[B3LYP-D4/C-PCM] the second transition state in the aqueous cleavage of the Sn-N bond of SnF3-NHSn(OH)3 (a cluster model of the oxidised surface of a nitride of Sn) by H2O2 (keeping its O-O bond), 3 further explicit waters, etchant at 1 mol/L, a path on which the metal first binds the new group; at this point: H transfer: Sn-N distance (bond to the leaving group) = 2.214 Å, magnitude of the imaginary frequency = 341 cm-1
[ωB97X-D3(BJ)] gas-phase ligand exchange Sn(N(CH3)2)4 + AlCl3 → Sn(N(CH3)2)3Cl + Al(N(CH3)2)Cl2: Sn-N distance (reacting bond in the first reactant) = 2.01 Å, Sn-N Mayer bond order (reacting bond in the first reactant) = 0.87, Hirshfeld charge on the Sn in the first reactant = 0.66 e, Al-Cl distance (reacting bond in the second reactant) = 2.07 Å, Al-Cl Mayer bond order (reacting bond in the second reactant) = 1.27, Hirshfeld charge on the Al in the second reactant = 0.54 e